{"formula": "D022 NbPd3(100) surface", "sg": "I4/mmm", "case": "3.9 Å film", "xc": "PBE", "specific surface energy [J/m²]": 1.96}
{"formula": "O2Si(100) surface", "sg": "P21", "case": "13.1 Å film", "xc": "PBEsol", "specific surface energy [J/m²]": 1.86, "measured": "O2Si (amorphous): mean surface energy 0.26 J/m² (296 K, total surface energy, anhydrous, heat of solution)"}
{"formula": "InF3", "sg": "R-3c", "case": "(11-20) surface, 10.8 Å film", "xc": "LDA", "remark": "doubtful: it includes the strain energy of another functional's geometry", "specific surface energy [J/m²]": 0.88}
{"formula": "marcasite-type FeSe2", "sg": "Pnnm", "case": "(100) surface, 16.5 Å film", "xc": "r2SCAN", "specific surface energy [J/m²]": 1.73}
{"formula": "AlGa2P3(11-20) surface", "sg": "P3m1", "case": "5.7 Å film", "xc": "PET-OMat-S (machine-learned potential)", "specific surface energy [J/m²]": 0.84}
{"formula": "K2PdF4", "sg": "I4/mmm", "case": "(001) surface, 19.2 Å film", "xc": "revPBE", "remark": "doubtful", "specific surface energy [J/m²]": 0.21}
{"formula": "GeO2", "sg": "I41/amd", "case": "(001) surface, 9.1 Å film", "xc": "PET-OMat-S (machine-learned potential)", "specific surface energy [J/m²]": 1.68}
{"formula": "B2NP", "sg": "R3m", "case": "(11-20) surface, 8.7 Å film", "xc": "optB88-vdW", "remark": "doubtful: it includes the strain energy of another functional's geometry", "specific surface energy [J/m²]": 0.69}
{"formula": "β-tin-type InSb(100) surface", "case": "5.8 Å film", "xc": "r2SCAN+SOC", "remark": "doubtful: it includes the strain energy of another functional's geometry", "specific surface energy [J/m²]": 0.19}
{"formula": "B33 NiZr(010) surface", "case": "19.7 Å film", "xc": "PBEsol", "specific surface energy [J/m²]": 1.76}
{"formula": "CoPtSi4(101) surface", "sg": "P4/mmm", "case": "12.8 Å film", "xc": "LDA", "remark": "doubtful: it includes the strain energy of another functional's geometry", "specific surface energy [J/m²]": 1.33}
{"formula": "CdPbTe2(10-10) surface", "sg": "R-3m", "case": "3.9 Å film", "xc": "r2SCAN", "remark": "doubtful: it includes the strain energy of another functional's geometry", "specific surface energy [J/m²]": 0.36}
{"formula": "Th", "sg": "Fm-3m", "case": "(110) surface, 8.8 Å film", "xc": "r2SCAN+SOC", "remark": "doubtful: it includes the strain energy of another functional's geometry", "specific surface energy [J/m²]": 1.36}
{"formula": "IK(110) surface", "sg": "Pm-3m", "case": "12.3 Å film", "xc": "PET-MAD-S 1.6 (machine-learned potential)", "specific surface energy [J/m²]": 0.16, "measured": "IK (Fm-3m): surface energy 0.139 J/m² ((001) face, extrapolated to 0 K, cleavage or contact angle)"}
{"formula": "NY(001) surface", "sg": "Fm-3m", "case": "12.1 Å film", "xc": "SevenNet-0 (machine-learned potential)", "specific surface energy [J/m²]": 0.89}
{"formula": "NbO5Ta(100) surface", "sg": "Pmn21", "case": "9.6 Å film", "xc": "PET-OMAD-S (machine-learned potential)", "specific surface energy [J/m²]": 0.81}